Calculated properties

We ran r2SCAN+rVV10 on Ga2AlSbTe6 in P1 (no spin) and found that its enthalpy of formation is -0.33 eV per atom.